Simulation summary

Mg2Be6Te3Se5 (Pm), carriers: holes | HSE06 without spin-orbit coupling, averaged at 300 K, over all directions | mean hole mass in HSE06 without spin-orbit coupling: 0.72 mₑ